La2RuAg (space group #123) | r²SCAN | CIE L* 79 | CIE 1976 a* coordinate -3 | CIELAB b* -2 | chroma C* 3